In experiments on unstrained Tb2O3 (Ia-3), the band gap is 3.8 eV. Within HSE06, hexagonal terbium(III) oxide (biaxially strained by +1% in the (0001) plane) (remark: doubtful) is found to have a calculated energy gap of 4.35 eV.
tetragonal Ba2TiPbO6 (P4/mmm) was studied in LDA+U, where its calculated energy gap equals 0.15 eV.
Within LAK, orthorhombic WIrO4 (Cmmm) ((100)-plane biaxial strain: +1%, cell clamped out of plane) is found to have a calculated energy gap of 0.00 eV.
Within PBEsol, rhombohedral CdPb3S3Se (R3m) (keeping the MgPb3S3Se lattice) is found to have a calculated energy gap of 0.30 eV.
triclinic C5H16N2O10P2 (P-1) (under 0.5 GPa) was studied in HSE06+D3(BJ), where its calculated energy gap equals 5.71 eV.
orthorhombic MnFePtCo (Imm2) (ε_[100] = -2.4%, uniaxial) was studied in HSE06 (remark: doubtful: it relaxed to a cell whose proportions differ from the given one's by over 8%), where its calculated energy gap equals 0.00 eV.
monoclinic Cs3Nb2S11 (C2/c) was studied in PBEsol, where its calculated energy gap equals 1.49 eV.
Within r²SCAN, HfCo2Ga (P4/mmm) is found to have a calculated energy gap of 0.00 eV.
Within revPBE0, monoclinic gold(III) chloride (AuCl3) (P2_1/c) (biaxially strained by +1.5% in the (001) plane) is found to have a calculated energy gap of 3.12 eV.
orthorhombic Au2SnSb (Imma) was studied in MS-PBEl, where its calculated energy gap equals 0.00 eV.
Within HSE06, monoclinic gallium antimonate (GaSbO4) (C2/m) (strained +1.5% in shear between [010] and [001]) is found to have a calculated energy gap of 3.22 eV.
Within HSE06, monoclinic MnPdSb4 (P2/m) (up-down-up-down spin configuration) is found to have a calculated energy gap of 0.00 eV.
Within HSE06, orthorhombic indium tantalate (InTaO4) (Cmcm) is found to have a calculated energy gap of 4.71 eV.
orthorhombic ordered Ta0.5Nb0.5Pd2 (Cmmm) (biaxially strained by +2% in the (001) plane) was studied in HSEsol, where its calculated energy gap equals 0.00 eV.
Within HSE06, orthorhombic ordered Ir2Si0.5Ge0.5 (Pmn2_1) (keeping the Co4SiGe lattice) is found to have a calculated energy gap of 0.00 eV.
tetragonal K2ScAlF4Cl4 (I4/mmm) was studied in r²SCAN, where its calculated energy gap equals 4.86 eV.
Within HSE06, tetragonal Zr2SiGeO8 (I-4m2) is found to have a calculated energy gap of 6.52 eV.
Within HSE06+D3, orthorhombic ordered TiI2.5Br0.5 (Amm2) (biaxially strained by +3% in the (001) plane) is found to have a calculated energy gap of 1.61 eV.
Within SCAN, L10 PtFe (P4/mmm) (remark: not the ground state) is found to have a calculated energy gap of 0.00 eV.
Within MN15, tetragonal Ag3BiGa2Se6 (I-4) is found to have a calculated energy gap of 2.88 eV.
Within HSE06, monoclinic Li5AgS4 (C2/m) is found to have a calculated energy gap of 0.77 eV.
BiSbSe3 (C2/m) was studied in GW (G0W0 from HSE06), where its calculated energy gap equals 1.11 eV.
Within PBEsol, monoclinic CaSi2O5 (C2/c) (keeping the CaGe2O5 lattice) is found to have a calculated energy gap of 3.56 eV.
rhombohedral Mg2CoZn3 (R-3m) (strained +3.6% in shear between [11-20] and [1-100]) was studied in HSE06, where its calculated energy gap equals 0.00 eV.